## Fe3Pd5 (space group P4/mmm, tetragonal)
PBEsol results
average DOS within approximately ±0.2 eV of the Fermi level: 0.692 states/eV per atom
spin polarisation near the Fermi level: -53.96 %
largest local magnetic moment (spin contribution): 3.003 Bohr magnetons